Y2RhSbO7 (No. 74), at 600 K
functional: r2SCAN
lattice thermal conductivity (k_L): 4.1 W m-1 K-1
κ_L (isotopically pure): 4.1 W m-1 K-1
lattice thermal conductivity at a crystallite size of 100 nm: 2.9 W m-1 K-1
lattice thermal diffusivity (D_lat): 1.3 mm²/s
volumetric specific heat at constant volume: 3.14 MJ/(m³ K)
C_v-weighted anharmonic phonon linewidth as % of frequency: 4.7

ZnGa2SeS3 (No. 1), p-type conduction
functional: HSE06 + SOC
S (900 K, doping 1e+18 cm⁻³): 739 uV/K
S (900 K, doping 1e+19 cm⁻³): 541 uV/K
S (900 K, doping 1e+20 cm⁻³): 347 uV/K
S (900 K, doping 1e+21 cm⁻³): 176 uV/K